Simulation summary

Q: What does PBEsol give for ScMo2Cr [P2/m] (+2% biaxial strain in the (100) plane, other dimensions held)?
A: The average DOS within approximately ±0.2 eV of the Fermi level is 1.108 states/eV per atom, the Fermi-surface average of v_F is 3.390 10⁵ m/s, the strain energy is 14.76 meV atom⁻¹ and the mean in-plane stress σ_∥ (positive = tensile) is 7.590 GPa.

Q: What does BLYP give for Pd2CoAl [P3m1] (under 2.5 GPa pressure)?
A: The average DOS within approximately ±0.2 eV of the Fermi level is 0.864 states/eV per atom, the Fermi-surface average of v_F is 3.085 10⁵ m/s, the spin polarization near the Fermi level is -45.72 % and the maximum site-projected spin moment is 1.147 μ_B.

Q: What does PBE give for WIr [Pm-3m]?
A: The average DOS within approximately ±0.2 eV of the Fermi level is 1.651 states/eV per atom and the Fermi-surface average of v_F is 4.349 10⁵ m/s.

Q: What does PBE+D3(BJ) give for NbReS4 [P-6m2]?
A: The average DOS within approximately ±0.2 eV of the Fermi level is 0.763 states/eV per atom.